Computed values

With scalar-relativistic CCSD(T), we obtain for a pair of neutral Ru and Bi atoms in vacuum (lowest state found, impact parameter b = 0, vs. Ecm) (remark: not checked against measurements; lacks spin-orbit coupling, which matters here) a distance of closest approach r0 at E = 1 eV of 2.018 Å and a distance of closest approach r0 at E = 3 eV of 1.927 Å. With scalar-relativistic r²SCAN, we obtain for a pair of neutral Tc and Re atoms in vacuum (lowest state found, impact parameter b = 0, vs. Ecm) (remark: not checked against measurements; r2SCAN's free Tc atom has a configuration that isn't the lowest in CCSD(T); lacks spin-orbit coupling, which matters here) a distance of closest approach r0 at E = 1 eV of 1.675 Å, a distance of closest approach r0 at E = 3 eV of 1.627 Å, a distance of closest approach r0 at E = 10 eV of 1.517 Å, a distance of closest approach r0 at E = 30 eV of 1.364 Å and a distance of closest approach r0 at E = 100 eV of 1.153 Å. With scalar-relativistic PBE0, we obtain for a pair of neutral Hf and Hg atoms in vacuum (lowest state found, impact parameter b = 0, vs. Ecm) (remark: not checked against measurements) a distance of closest approach r0 at E = 1000 eV of 0.772 Å and a distance of closest approach r0 at E = 3000 eV of 0.585 Å. Calculations on a pair of neutral Os and Ir atoms in vacuum (lowest state found, impact parameter b = 0, vs. Ecm) with scalar-relativistic Hartree-Fock (remark: not checked against measurements) yield a distance of closest approach r0 at E = 1000 eV of 0.772 Å and a distance of closest approach r0 at E = 3000 eV of 0.585 Å.